First-principles data

UNiSb (P63/mmc)
functional: MACE-MPA-0 (machine-learned potential)
V/N: 19 Å³/atom

orthorhombic VNiSi (Pnma, No. 62)
functional: HSE06
bulk elastic modulus: 215 GPa